First-principles data

r2SCAN run on clean GaN(101̄0), recoil ejection of N from the surface, kick along the outward normal to the N atom, which has 4 N-Ga bonds to the surface and lies 0.91 Å below the highest atom, 0.99 nm² cell at 0 K finished: mean length of its N-Ga bonds to the surface before the kick = 1.94 Å, q(N) of the kicked atom (Bader partitioning, before recoil) = -1.57 e, mean Bader charge ⟨q_Ga⟩ of its bonding partners before the recoil = 1.55 e